First-principles data

KNa2Cu3P2 in R-3m, neutral H interstitial, 32-atom cell, from the pure elements by TM (remark: doubtful: it includes the strain energy of another functional's geometry) -> defect formation enthalpy ΔH$_{f}$ 0.65 eV
LiCdPSe4 in I-4, (100) surface, 12.4 Å film by r2SCAN+D3(BJ) -> surface formation energy 0.38 J/m²
BiRb$_{2}$CsF$_{6}$ in R3, no. 146, neutral interstitial H atom, 40-atom cell, μ$_{i}$ = μ$_{i}$(pure element) by DFT (r2SCAN) (remark: doubtful: it includes the strain energy of another functional's geometry) -> defect formation enthalpy ΔH$_{f}$ 2.11 eV
HfPd9Zn2 in P4/mmm, In substituting for Pd (site 2 of 4), 1 in 36 by DFT (r2SCAN) -> density of electronic states g(E) within roughly 0.4 eV on either side of the Fermi level 0.671 states/eV per atom